Cs4Na2Li2TeSe3 [Fmm2] (at 4.5 GPa) was studied in r2SCAN meta-GGA, where its lowest optical phonon at the zone centre (negative if imaginary) equals 51.57 cm⁻¹.
Within AM05, MnHfF$_6$ [#148] is found to have a lowest optical phonon at the zone centre (negative if imaginary) of -33.45 cm⁻¹.
WNbC2 [Pmm2] was studied in HISS, where its lowest optical phonon at the zone centre (negative if imaginary) equals 174.7 cm⁻¹.
Within HSEsol, W$_2$GeP [#99] is found to have a lowest optical phonon at the zone centre (negative if imaginary) of 151.8 cm⁻¹.
layered hexagonal MgMoN$_2$ (+3% isotropic strain within the (10$\bar{1}$0) plane) was studied in r²SCAN+D3(BJ), where its lowest optical phonon at the zone centre (negative if imaginary) equals 108.6 cm⁻¹, its mean electronic relative permittivity equals 11.22 and its long-wavelength refractive index (mean over directions) equals 3.350.
MgLa$_2$TiO$_6$ [#12] was studied in r2SCAN meta-GGA, where its lowest optical phonon at the zone centre (negative if imaginary) equals 83.74 cm⁻¹, its mean electronic relative permittivity equals 4.851 and its long-wavelength refractive index (mean over directions) equals 2.202.
RbGaIn$_2$Cl$_6$ [#146] (using the RbScIn$_2$Cl$_6$ cell parameters) was studied in DFT (PBEsol), where its lowest optical phonon at the zone centre (negative if imaginary) equals 37.59 cm⁻¹.
Ti$_2$TaMoNb$_2$C$_6$ [#5] (-1.5% isotropic strain within the (001) plane) was studied in PET-MAD-S 1.6 (machine-learned potential), where its lowest optical phonon at the zone centre (negative if imaginary) equals 95.07 cm⁻¹.
Within WC, Pd$_2$Ag$_2$Al [#139] is found to have a lowest optical phonon at the zone centre (negative if imaginary) of 91.20 cm⁻¹.
Within DFT (PBEsol), B$_5$N$_2$P$_2$As [#119] (uniaxial strain ε = -3% along [001]) is found to have a lowest optical phonon at the zone centre (negative if imaginary) of 171.9 cm⁻¹.
Hg$_5$Se$_4$Te [#160] was studied in Stillinger-Weber (force field), where its lowest optical phonon at the zone centre (negative if imaginary) equals 24.29 cm⁻¹.
Within DFT (PBEsol), SrNiAlGe2 [I4mm] is found to have a lowest optical phonon at the zone centre (negative if imaginary) of 90.43 cm⁻¹, a resistivity from phonons at 300 K (in the basal plane) of 17.23 μΩ cm, a resistivity from phonons at 300 K (along c) of 13.93 μΩ cm, an electron-phonon coupling constant λ of 0.288 and an electrons' mean free path at 300 K of 11.74 nm.